Simulation summary

[HSE06 on r2SCAN geometries] a-InGaZnO (In:Ga:Zn = 2:3:1), In atom (bonded to 5 O; to 6 O without the defect; 2.80 Å from the defect) at an O vacancy with one H 3.9 Å away (charge -1; as H on metal; the missing O was bonded to 1 In, 2 Ga and 1 Zn; the metals nearest to the vacant site are Zn at 1.5 Å, Ga at 1.8 Å, Ga at 2.1 Å, Zn at 2.6 Å and In at 3.6 Å) (remark: such values missed their lab check, which had only other elements; a learned potential made the glass; metals trap two of the electrons, and in HSE06 such forms are almost never as stable as charge +1): ¹¹⁵In NQCC (C_Q) = 173 MHz
[r2SCAN] non-crystalline In-Zn oxide of metal composition In:Zn = 1:5, In atom (bonded to 5 O; 3.52 Å from the defect) at an O vacancy holding two H (charge 0; as two H on metals; the missing O was bonded to 4 Zn; nearest metals Zn at 1.7 Å, Zn at 2.0 Å, Zn at 2.1 Å, Zn at 2.6 Å and In at 3.1 Å) (remark: such values missed their lab check, which had only other elements; a learned potential made the glass): ¹¹⁵In NQCC (C_Q) = -101 MHz, η_Q = 0.71
[LAK on r2SCAN geometries] non-crystalline In-Ga oxide of metal composition In:Ga = 1:1, In atom (bonded to 6 O; 3.47 Å from the defect) at an O vacancy holding one H (charge -1; as H on metal; the missing O was bonded to 2 In and 1 Ga; nearest metals Ga at 1.9 Å, In at 2.3 Å, In at 2.5 Å, In at 3.6 Å and Ga at 3.7 Å) (remark: such values missed their lab check, which had only other elements; a learned potential made the glass; it may ionize in a larger cell; metals trap two of the electrons, and in HSE06 such forms are almost never as stable as charge +1): ¹¹⁵In NQCC (C_Q) = 189 MHz
[HSE06 on r2SCAN geometries] non-crystalline In-Ga oxide of metal composition In:Ga = 1:2, In atom (bonded to 6 O; 3.75 Å from the defect) at interstitial H (charge -1; as H on metal; nearest metals Ga at 1.7 Å, In at 1.9 Å, Ga at 3.1 Å, Ga at 3.2 Å and In at 3.2 Å) (remark: such values missed their lab check, which had only other elements; a learned potential made the glass; usually not the lowest form at this charge; includes a lasting rearrangement of the glass): ¹¹⁵In NQCC (C_Q) = 218 MHz
[r2SCAN] non-crystalline In-Zn oxide of metal composition In:Zn = 1:1, In atom (bonded to 5 O; 2.55 Å from the defect) at interstitial H (charge -1; as a hydroxyl; nearest metals In at 2.6 Å, Zn at 2.6 Å, In at 2.6 Å, In at 2.9 Å and Zn at 2.9 Å) (remark: such values missed their lab check, which had only other elements; a learned potential made the glass; metals trap two of the electrons, and in HSE06 such forms are almost never as stable as charge +1; includes a lasting rearrangement of the glass): ¹¹⁵In NQCC (C_Q) = 276 MHz, η_Q = 0.55
[LAK on r2SCAN geometries] amorphous In2O3, In atom (bonded to 5 O; 3.06 Å from the defect) at an O vacancy with one H 2.6 Å away (charge -1; as H on metal; the missing O was bonded to 4 In; the metals nearest to the vacant site are In at 1.8 Å, In at 2.1 Å, In at 2.3 Å, In at 3.0 Å and In at 3.9 Å) (remark: such values missed their lab check, which had only other elements; a learned potential made the glass; it may ionize in a larger cell; metals trap two of the electrons, and in HSE06 such forms are almost never as stable as charge +1; the sign means little, as η is near 1): ¹¹⁵In NQCC (C_Q) = -171 MHz
[r2SCAN] non-crystalline In-Zn oxide of metal composition In:Zn = 2:1, In atom (bonded to 6 O; 3.78 Å from the defect) at interstitial H (charge -1; as a hydroxyl; nearest metals Zn at 2.4 Å, Zn at 2.5 Å, In at 2.7 Å, In at 2.8 Å and In at 3.0 Å) (remark: such values missed their lab check, which had only other elements; a learned potential made the glass; metals trap two of the electrons, and in HSE06 such forms are almost never as stable as charge +1; includes a lasting rearrangement of the glass): ¹¹⁵In NQCC (C_Q) = -254 MHz, η_Q = 0.51
[HSE06 on r2SCAN geometries] non-crystalline In-Ga oxide of metal composition In:Ga = 2:1, In atom (bonded to 6 O at 2.10 to 2.34 Å), pristine structure from quench run 6 (remark: such values missed their lab check, which had only other elements; a learned potential made the glass): ¹¹⁵In NQCC (C_Q) = 109 MHz
[HSE06 on r2SCAN geometries] amorphous InGaZnO4 (cooled at 3 K/ps), In atom (bonded to 6 O; 2.83 Å from the defect) at interstitial H (charge -1; as H on metal; nearest metals Ga at 1.8 Å, In at 1.9 Å, Ga at 2.6 Å, In at 2.8 Å and Zn at 3.5 Å) (remark: such values missed their lab check, which had only other elements; a learned potential made the glass; usually not the lowest form at this charge; includes a lasting rearrangement of the glass): ¹¹⁵In NQCC (C_Q) = -310 MHz
[HSE06 on r2SCAN geometries] a-InGaZnO (In:Ga:Zn = 3:1:1), In atom (bonded to 5 O; 2.86 Å from the defect) at interstitial H (charge +1; as a hydroxyl; nearest metals Zn at 2.2 Å, In at 2.4 Å, In at 2.6 Å, Ga at 2.6 Å and In at 2.9 Å) (remark: such values missed their lab check, which had only other elements; a learned potential made the glass): ¹¹⁵In NQCC (C_Q) = 166 MHz
[LAK on r2SCAN geometries] non-crystalline In-Ga oxide of metal composition In:Ga = 3:1, In atom (with a share of the trapped electrons; neighbours O at 2.13, 2.20, 2.22 and 2.37 Å; nearest metal In at 2.88 Å; 4.44 Å from the defect) at interstitial H (charge -1; as a hydroxyl; nearest metals In at 2.5 Å, Ga at 2.7 Å, In at 2.8 Å, In at 2.8 Å and In at 3.1 Å) (remark: such values missed their lab check, which had only other elements; a learned potential made the glass; metals trap two of the electrons, and in HSE06 such forms are almost never as stable as charge +1; the sign means little, as η is near 1): ¹¹⁵In NQCC (C_Q) = 216 MHz, η_Q = 0.99
[HSE06 on r2SCAN geometries] non-crystalline In-Zn oxide of metal composition In:Zn = 5:1, In atom (bonded to 6 O; 3.95 Å from the defect) at an O vacancy (charge 0; the missing O was bonded to 3 In; nearest metals In at 1.6 Å, In at 1.9 Å, In at 2.1 Å, In at 3.6 Å and In at 3.6 Å) (remark: such values missed their lab check, which had only other elements; a learned potential made the glass): ¹¹⁵In NQCC (C_Q) = -84 MHz
[LAK on r2SCAN geometries] amorphous In-Ga-Zn oxide (In:Ga:Zn = 2:1:1), In atom (bonded to 5 O; 3.11 Å from the defect) at an O vacancy holding two H (charge 0; as two H on metals; the missing O was bonded to 3 In; nearest metals In at 1.9 Å, In at 2.1 Å, In at 2.3 Å, In at 3.1 Å and Ga at 3.4 Å) (remark: such values missed their lab check, which had only other elements; a learned potential made the glass): ¹¹⁵In NQCC (C_Q) = 79 MHz
[LAK on r2SCAN geometries] non-crystalline In-Zn oxide of metal composition In:Zn = 1:2, In atom (bonded to 4 O; to 5 O without the defect; 2.75 Å from the defect) at an O vacancy holding two H (charge 0; as two H on metals; the missing O was bonded to 2 In and 2 Zn; nearest metals Zn at 1.9 Å, In at 2.4 Å, Zn at 2.6 Å, In at 2.8 Å and Zn at 3.0 Å) (remark: such values missed their lab check, which had only other elements; a learned potential made the glass): ¹¹⁵In NQCC (C_Q) = -109 MHz
[HSE06 on r2SCAN geometries] amorphous In-Ga-Zn oxide (In:Ga:Zn = 10:1:1), In atom (bonded to 6 O; 3.75 Å from the defect) at an O vacancy holding one H (charge +1; as H on metal; the missing O was bonded to 2 Ga and 1 Zn; nearest metals Ga at 1.8 Å, Zn at 1.9 Å, Ga at 2.8 Å, Ga at 3.2 Å and In at 3.5 Å) (remark: such values missed their lab check, which had only other elements; a learned potential made the glass; the sign means little, as η is near 1): ¹¹⁵In NQCC (C_Q) = -103 MHz
[LAK on r2SCAN geometries] non-crystalline In-Zn oxide of metal composition In:Zn = 1:3, In atom (with a share of the trapped electrons; neighbours O at 2.20, 2.25, 2.26, 2.27 and 2.38 Å; nearest metal Zn at 2.72 Å; 2.13 Å from the defect) at an O vacancy with one H 3.5 Å away (charge -1; as H on metal; the missing O was bonded to 1 In and 3 Zn; the metals nearest to the vacant site are Zn at 1.5 Å, Zn at 2.0 Å, Zn at 2.1 Å, In at 2.1 Å and In at 3.5 Å) (remark: such values missed their lab check, which had only other elements; a learned potential made the glass; it may ionize in a larger cell; metals trap two of the electrons, and in HSE06 such forms are almost never as stable as charge +1; the sign means little, as η is near 1): ¹¹⁵In NQCC (C_Q) = 169 MHz, η_Q = 0.97
[HSE06 on r2SCAN geometries] amorphous In-Ga-Zn oxide (In:Ga:Zn = 5:1:3), In atom (bonded to 5 O at 2.09 to 2.18 Å), defect-free, quenched sample 5 (remark: such values missed their lab check, which had only other elements; a learned potential made the glass): ¹¹⁵In NQCC (C_Q) = 253 MHz
[r2SCAN] a-InGaZnO (In:Ga:Zn = 4:1:1), In atom (bonded to 5 O at 2.05 to 2.50 Å), pristine structure from quench run 6 (remark: such values missed their lab check, which had only other elements; a learned potential made the glass): ¹¹⁵In NQCC (C_Q) = -305 MHz, η_Q = 0.70
[r2SCAN] a-InGaZnO (In:Ga:Zn = 2:1:2), In atom (bonded to 5 O; 3.21 Å from the defect) at interstitial H (charge +1; as a hydroxyl; nearest metals Zn at 2.5 Å, In at 2.6 Å, In at 2.7 Å, Zn at 2.9 Å and In at 3.1 Å) (remark: such values missed their lab check, which had only other elements; a learned potential made the glass): ¹¹⁵In NQCC (C_Q) = 245 MHz, η_Q = 0.17
[HSE06 on r2SCAN geometries] a-InGaZnO (In:Ga:Zn = 2:1:3), In atom (bonded to 5 O; 2.97 Å from the defect) at interstitial H (charge +1; as a hydroxyl; nearest metals Ga at 2.2 Å, Zn at 2.4 Å, Zn at 2.6 Å, Ga at 2.9 Å and In at 2.9 Å) (remark: such values missed their lab check, which had only other elements; a learned potential made the glass): ¹¹⁵In NQCC (C_Q) = 179 MHz
[r2SCAN] a-InGaZnO (In:Ga:Zn = 3:2:1), In atom (bonded to 6 O at 2.12 to 2.23 Å), pristine structure from quench run 5 (remark: such values missed their lab check, which had only other elements; a learned potential made the glass): ¹¹⁵In NQCC (C_Q) = 129 MHz, η_Q = 0.51